Calculated properties

* Hg2NiTeO6 (space group R-3), neutral O vacancy, 40-atom cell, from the pure elements: HSE (remark: not the ground state; doubtful: it includes the strain energy of another functional's geometry) formation energy 2.4 eV
* tetragonal perovskite PbTiO3, Sr substituting for Pb (SrPb), site fraction 1/8: HSE theoretical widest gap near the Fermi level 2.898 eV, theoretical gap between filled and empty levels 2.898 eV
* Sc-Pb compound Sc5Pb3 (space group P6_3/mcm, No. 193), Sb substituting for Pb (SbPb), site fraction 1/12: r²SCAN density of states within about 0.4 eV of the Fermi level 0.703 states/eV per atom
* molybdenum manganese iridium silicide (MoMnIrSi) (space group F-43m, No. 216), (110) facet, film 8.4 angstroms in thickness: GGA-PBEsol (remark: doubtful) work function 4.7 eV
* Zr-Pd-Ni-In compound Zr2PdNi3In2 (space group P-4m2, No. 115): r²SCAN lattice constant a 4.486 Å, lattice constant c 6.380 Å
* BaFeO6I (space group P312, No. 149), neutral Ba interstitial (Ba_i), 27-atom simulation cell, with respect to the elemental phases: GGA-PBEsol (remark: not the ground state) formation energy -2.9 eV
* (110) V3AsN surface (space group Cmcm, No. 63), film 8.8 angstroms in thickness: GGA-PBEsol density of states within about 0.2 eV of the Fermi level 0.883 states/eV per atom
* V-W-Mo compound V3W3Mo (space group P-1, No. 2), (010) facet, film 12.6 angstroms in thickness: r²SCAN density of states within about 0.2 eV of the Fermi level 0.811 states/eV per atom
* Zr-Ni-Ga compound ZrNiGa (space group P-62m, No. 189), Nb substituting for Zr (NbZr), site fraction 1/9: r²SCAN substitution energy 1.0 eV
* PaCl4 (space group I41/amd), (001) surface, 9.4 Å film: GGA-PBEsol mean distance to the nearest neighbour 2.627 Å, distance between the film's outermost nuclei 8.453 Å, shortest distance between two atoms 2.500 Å
* Ta-Ru compound Ta6Ru7 (space group R-3m, No. 166): BEEF-vdW (remark: doubtful: it includes the strain energy of another functional's geometry) formation energy -0.2 eV per atom
* Pd-Au-Bi compound Pd2AuBi4 (space group R-3m, No. 166): HSE (remark: doubtful: it includes the strain energy of another functional's geometry) formation energy -0.3 eV per atom
* Mg-Ir compound MgIr4 (space group I4/m, No. 87): OFR2 density of states within about 0.2 eV of the Fermi level 0.666 states/eV per atom
* Ti3Ta4SiC4 (space group P3m1, No. 156), Hf substituting for Ta (HfTa) (site 1 of 4), site fraction 1/16: SOGGA11 density of states within about 0.4 eV of the Fermi level 0.460 states/eV per atom
* Y-Ru-Sn compound YRuSn2 (space group Cmcm, No. 63), (001) facet, film 7.4 angstroms in thickness: MS0 work function 4.0 eV
* Ti-Co-Ga compound Ti2CoGa3 (space group P6_3/mmc, No. 194), (10-10) facet, film 13.0 angstroms in thickness: HISS magnetic moment 0.6 μB per atom